Calculated properties

HSE gives the (110) surface of Ti3PdNi2 (space group P4/mmm) (7.9 Å film) a DOS within ~0.2 eV of E_F of 0.701 states/eV per atom.
HSE predicts that rhombohedral InCuPd2Sc4 (space group R-3m) has a DOS within ~0.2 eV of E_F of 0.496 states/eV per atom.
HSE gives a (101) slab of tetragonal MoW5 (space group P4/mmm) (film 12.0 angstroms in thickness) a DOS within ~0.2 eV of E_F of 0.496 states/eV per atom.
r²SCAN gives rhombohedral NiPdIr2 (space group R-3m) a DOS within ~0.2 eV of E_F of 1.155 states/eV per atom and an average Fermi velocity of 4.064 10⁵ m/s.
vdW-DF-C09 gives a (010) slab of monoclinic Pd3MgP (space group P21/m) (film 3.9 angstroms in thickness) a DOS within ~0.2 eV of E_F of 0.432 states/eV per atom.
AM05 predicts that the (110) surface of Ti4Ta2C5 (space group C2/m) (13.3 Å film) has a DOS within ~0.2 eV of E_F of 0.433 states/eV per atom.
HSE12s predicts that a (110) film of Zn2ZrMg (approximately 12 Å thick, with Ag on the outermost Mg sites) has a DOS within ~0.2 eV of E_F of 0.490 states/eV per atom.
r²SCAN predicts that a (100) slab of tetragonal NiIrBaSi2 (space group I-4m2) (film 4.0 angstroms in thickness) (remark: doubtful) has a DOS within ~0.2 eV of E_F of 0.577 states/eV per atom.